Calculated properties

transition-state theory on optB88-vdW//r2SCAN+rVV10 (no better than guessing on published processes) predicts that the initial uptake of trichloro(cyclopentadienyl)hafnium after the inhibitor acetylacetone (enol) (100 Pa; a full layer wherever it stays) on uncovered W(110) vs. NH2/NH-terminated amorphous Si3N4 (4.3 and 4.3 per nm² respectively) (at 10 Pa precursor) (remark: r2SCAN+rVV10 missed its lab check on sticking probabilities; first steps on ideal surfaces, not a film's selectivity; one patch of a glass that a learned potential made; the limits are for a further step that takes 1 s or no time; the slab has a lower form; this approach missed its lab check on selectivity; uptake on W(110) is rough) has a lower limit of the common logarithm of the W(110)-to-Si3N4 uptake-rate ratio at 150 °C of 23.7, a lower limit of the common logarithm of the W(110)-to-Si3N4 uptake-rate ratio at 250 °C of 18.5, a lower limit of the common logarithm of the W(110)-to-Si3N4 uptake-rate ratio at 350 °C of 13.8, an upper limit of log10 of the uptake rate on W(110) over that on Si3N4 at 150 °C of 45.3, an upper limit of log10 of the uptake rate on W(110) over that on Si3N4 at 250 °C of 37.0 and an upper limit of log10 of the uptake rate on W(110) over that on Si3N4 at 350 °C of 31.4.